- a-Al2O3 (7.2 OH/nm²), trimethoxy(phenyl)silane adsorbed, 2.22 nm² supercell: ωB97M-V//r²SCAN+rVV10 (remark: not checked against measurements; one patch of a glass that a learned potential made; the slab has a lower form) E_ads of the molecule (negative = bound) -1.79 eV